Simulation summary

## BaPdO3 (P63mc), (11-20) surface, 11.3 Å film
DFT-LDA results
EA: 3.8 eV

## (100) ZnLiNaO<sub>2</sub> surface (C2/m), film thickness 21.1 Å
r²SCAN+D3(BJ) results
EA: 1.8 eV

## Ag3AsS4 (Pmn21), (100) surface, 3.9 Å film
DFT-LDA results
EA: 4.3 eV

## CsAlCl4 (Pnma), (100) surface, 5.8 Å film
HSE results
EA: 1.6 eV